Calculated properties

FePS$_{3}$ (C2/m, monoclinic), -2.4% (001) biaxial strain / r2SCAN (remark: not the ground state) / total magnetic moment per atom 0.0 μ_B/atom
W$_{2}$TiReS$_{8}$ (P3m1, trigonal), uniaxially strained by +2% along [11$\bar{2}$0] / PBE+D3(BJ) / total magnetic moment per atom 0.0 μ_B/atom
Na$_{4}$Ag$_{2}$Co$_{3}$O$_{6}$ (C2/c, monoclinic) / r2SCAN / total magnetic moment per atom 0.2 μ_B/atom
FeCo$_{6}$Pt$_{7}$ (P4/mmm, tetragonal), pressure: 2.5 GPa / PBE / total magnetic moment per atom 1.2 μ_B/atom
FeMnB (Fmmm, orthorhombic) / PW91 / total magnetic moment per atom 0.9 μ_B/atom
TaCo$_{2}$ (Fd$\bar{3}$m, cubic) / PBEsol / total magnetic moment per atom 0.2 μ_B/atom
Sr2NdIn (No. 225) / PBE / total magnetic moment per atom 1.1 μ_B/atom
CoNiSi (F-43m), on the lattice of PtNiSi / LDA / total magnetic moment per atom 0.5 μ_B/atom
Mn$_{3}$P$_{2}$O$_{10}$ (P2$_{1}$/c, monoclinic) / PBE+U / total magnetic moment per atom 0.7 μ_B/atom
CoAg (Pm$\bar{3}$m, cubic) / r2SCAN / total magnetic moment per atom 1.0 μ_B/atom
Fe2CoNi (P2/m), +2% uniaxial strain along [010] / r2SCAN / total magnetic moment per atom 2.0 μ_B/atom
K$_{3}$CoF$_{6}$ (Fm$\bar{3}$m, cubic), +3% (001) biaxial strain / rSCAN / total magnetic moment per atom 0.4 μ_B/atom